Simulation summary

Ru(0001)-(2×2) with 0.25 ML of O in hcp sites, N atom (bonded to 2 C and Mo, and to Ru of the surface; one of 2 alike) of intact adsorbed Mo(NMe2)4, coverage 0.99 per nm² by PBEsol ΔSCF on r2SCAN+rVV10 geometries (remark: its lab check passed, but had no case like this; partly dissociated, with a bond stretched by over 18%) -> Fermi-referenced N 1s XPS binding energy calibrated to a single measured peak 398.06 eV
inward O diffusion at Cu(110), 1.8 O atoms/nm², from its most stable site up to 2.15 Å deep to that 2.15 to 4.3 Å deep by BEEF-vdW + harmonic transition-state theory on rescaled rev-vdW-DF2 geometries and vibrations -> lg(k/s⁻¹) at 200 °C 6.2, lg(k/s⁻¹) at 300 °C 7.4, lg(k/s⁻¹) at 400 °C 8.2